Formula  Case  Theory  Remark  Result
hydroxyl-terminated α-Al2O3(0001) at a bridging OH coverage of 15.3 nm⁻²  C atom (in a molecule with no bond to the surface; bonded to 4 C; C-C 1.53 to 1.54 Å) of intact adsorbed 2,2,6,6-tetramethyl-3,5-heptanedione (enol), areal coverage of 0.73 per square nanometer  PBEsol ΔSCF on r2SCAN+rVV10 geometries  not checked against measurements  core-level C 1s binding-energy shift (relative to C bonded to 4 C in gaseous Hthd, 1.53, 1.53, 1.54 and 1.54 Å from its heavy neighbours) -0.54 eV
(101) surface of α-cristobalite SiO2 with a single-silanol density of 4.9 nm⁻²  C atom (in C6H20InN3; bonded to 3 H and N; 1.2 Å above the adsorbate-free surface's top heavy atom) of reacted In(NMe2)3 (turned into C6H20InN3 (with H2 from the slab, on O)), areal coverage of 0.61 per square nanometer  PBEsol ΔSCF on r2SCAN+rVV10 geometries  not checked against measurements; other products may be lower  core-level C 1s binding-energy shift (relative to C bonded to 3 H and N in gaseous In(NMe2)3) 0.05 eV
clean m-HfO2(-111)  C atom (bonded to H and 3 F) of intact adsorbed CHF3, areal coverage of 0.76 per square nanometer  PBEsol ΔSCF on r2SCAN+rVV10 geometries  not checked against measurements; less sure, as electrons probably drifted into a level that the hole pulls down  C 1s binding energy shift vs. gaseous CHF3 (reference C bonded to H and 3 F) -1.20 eV
β-Si3N4(0001) surface with 6.0 OH and 6.0 NH groups per nm²  C atom (in C12H33N4Zr; bonded to 3 H and C; C-C 1.51 Å) of reacted Zr(NEtMe)4 (turned into C12H33N4Zr (with H from the slab, on O)), areal coverage of 0.67 per square nanometer  r2SCAN ΔSCF on r2SCAN+rVV10 geometries  not checked against measurements; the surface is metastable, as it has a lower form; other products may be lower  shift in C 1s core-electron binding energy from that of C bonded to 3 H and C in gas-phase Zr(NEtMe)4 0.58 eV; initial-state part of the C 1s shift (relative to C bonded to 3 H and C in gaseous Zr(NEtMe)4) 1.22 eV; final-state (screening) part of the C 1s shift (relative to C bonded to 3 H and C in gaseous Zr(NEtMe)4) -0.64 eV
bare Cu2O(111)  C atom (in C8H21N2Si; bonded to N and 3 C; one of 2 alike) of reacted SiH2(NHtBu)2 (split into C8H21N2Si (on Cu and O) and OH (with O from the slab, with no bond to the surface)), coverage 0.81 per nm²  PBEsol ΔSCF on r2SCAN+rVV10 geometries  not checked against measurements; another termination may be more stable; the surface is metastable, as it has a lower form; includes a rearrangement of the slab; other products may be lower  core-level C 1s binding-energy shift (relative to C bonded to N and 3 C in gaseous SiH2(NHtBu)2) 0.10 eV
SiO2 on the polar faces of 4H-SiC  C atom (bonded to 4 Si at 1.79 to 1.86 Å; 2.5 Å from the defect's centre; 1.6 Å into the 4H-SiC from the interface at the Si face (0001) of 4H-SiC) at a C dangling bond (backed by three Si, a C adatom over a second-layer C) with N in place of the C (charge -1; spin moment 1 μB; 0.3 Å into the amorphous SiO2 from the interface at the Si face (0001) of 4H-SiC) in a stack  HSE06 ΔSCF  atoms' shifts narrowly missed their lab check; one small model of the interface; the mean of any spin-split line; its carriers may lie in a trap of the stack's own; atoms move off their sites  EB(C 1s, with defect) − EB(C 1s, same atom without defect) 0.09 eV
Si(100)(2×1) with 0.5 ML OH and 0.5 ML H paired on each dimer, with OH confined to one side of the row  C atom (bonded to 2 H, N and C; one of 4 alike) of intact adsorbed Hf(NEtMe)4, areal coverage of 0.42 per square nanometer  PBEsol ΔSCF on r2SCAN+rVV10 geometries  not checked against measurements; the surface is metastable, as it has a lower form; at best metastable, as a reacted form is lower  EB(C 1s) − EB(C 1s of C bonded to 2 H, N and C in gas-phase Hf(NEtMe)4) -0.75 eV
(2×2) phase of fcc-site O on Ir(111) at 1/4 ML coverage  C atom (in C4H12N2Si; bonded to 3 H and N; one of 4 alike) of reacted SiH2(NMe2)2 (split into C4H12N2Si (on Ir and O), H (on O) and H (on Ir)), areal coverage of 0.98 per square nanometer  RPBE ΔSCF on r2SCAN+rVV10 geometries  not checked against measurements; other products may be lower; the hole is probably overscreened in this small cell  core-level C 1s binding-energy shift (relative to C bonded to 3 H and N in gaseous SiH2(NMe2)2, after adding the adsorbate-free surface's work function) 0.23 eV
clean m-ZrO2(-111)  C atom (bonded to N and 3 C; one of 2 alike) of intact adsorbed SiH2(NHtBu)2, areal coverage of 0.75 per square nanometer  PBEsol ΔSCF on r2SCAN+rVV10 geometries  not checked against measurements  core-level C 1s binding-energy shift (relative to C bonded to N and 3 C in gaseous SiH2(NHtBu)2) -0.40 eV
clean TiN(100)  C atom (in C4H10Al; bonded to 2 H, C and Al; one of 2 alike) of the adsorbed product of the step AlEt3 → AlEt2* + Et*, areal coverage of 0.86 per square nanometer  RPBE ΔSCF on r2SCAN+rVV10 geometries  not checked against measurements; the product may have lower forms  core-level C 1s binding-energy shift (relative to C bonded to 2 H, C and Al in gaseous AlEt3, after adding the adsorbate-free surface's work function) -2.36 eV
uncovered (110) face of molybdenum  C atom (in C2H6Al; bonded to 3 H and Al, and to Mo of the surface) of the adsorbed product of the step AlHMe2 → AlMe2* + H*, areal coverage of 0.89 per square nanometer  r2SCAN ΔSCF on r2SCAN+rVV10 geometries  not checked against measurements; the product may have lower forms  core-level C 1s binding-energy shift (relative to C bonded to 3 H and Al in gaseous AlHMe2, after adding the adsorbate-free surface's work function) -1.66 eV; initial-state part of the C 1s shift (relative to C bonded to 3 H and Al in gaseous AlHMe2, after adding the adsorbate-free surface's work function) 1.52 eV; final-state (screening) part of the C 1s shift (relative to C bonded to 3 H and Al in gaseous AlHMe2, after adding the adsorbate-free surface's work function) -3.18 eV
bare anatase TiO2(101)  C atom (bonded to 2 H and 2 C; one of 2 alike) of intact adsorbed BuSH, coverage 0.86 per nm²  r2SCAN ΔSCF on r2SCAN+rVV10 geometries  not checked against measurements  core-level C 1s binding-energy shift (relative to C bonded to 2 H and 2 C in gaseous BuSH, the lower in binding energy of 2 such) -0.46 eV; initial-state part of the C 1s shift (relative to C bonded to 2 H and 2 C in gaseous BuSH, the lower in binding energy of 2 such) 0.77 eV; final-state (screening) part of the C 1s shift (relative to C bonded to 2 H and 2 C in gaseous BuSH, the lower in binding energy of 2 such) -1.23 eV
Ru(0001), with a full layer of H in fcc hollows  C atom (in a molecule with no bond to the surface; bonded to 3 H and C; one of 3 alike) of intact adsorbed AlEt3, coverage 0.99 per nm²  r2SCAN ΔSCF on r2SCAN+rVV10 geometries  not checked against measurements  core-level C 1s binding-energy shift (relative to C bonded to 3 H and C in gaseous AlEt3, after adding the adsorbate-free surface's work function) -1.58 eV; initial-state part of the C 1s shift (relative to C bonded to 3 H and C in gaseous AlEt3, after adding the adsorbate-free surface's work function) 0.01 eV; final-state (screening) part of the C 1s shift (relative to C bonded to 3 H and C in gaseous AlEt3, after adding the adsorbate-free surface's work function) -1.59 eV
uncovered (110) face of copper  C atom (in C2H6Al; bonded to 3 H and Al, and to Cu of the surface) of the adsorbed product of the step AlMe3 → AlMe2* + Me*, areal coverage of 0.93 per square nanometer  PBEsol ΔSCF on r2SCAN+rVV10 geometries  not checked against measurements; the product may have lower forms  C 1s CLS (reference: C bonded to 3 H and Al in TMAl gas, WF of the adsorbate-free surface added) -1.23 eV